Calculated properties

NiSi2 (fluorite, C1), Σ11 (113)[1-10] symmetric tilt GB, C on Si site, on the Si site under the strongest compression, 1 solute/0.72 nm² by DFT-r2SCAN (remark: not checked against measurements; the solute relaxes over 1 Å off that site) => solute binding energy relative to a substitutional site in bulk NiSi2, negative if bound -0.40 eV